{"formula": "Mn2Hf", "sg": "P6_3/mmc", "xc": "r²SCAN", "energy liberated on incorporation of N2 [eV per molecule]": 6.52, "gravimetric N2 uptake in the first step [%]": 4.9}
{"formula": "Sc4Rh7Ge6", "sg": "Im-3m", "xc": "r²SCAN", "energy liberated on incorporation of N2 [eV per molecule]": 3.97, "gravimetric N2 uptake in the first step [%]": 3.7}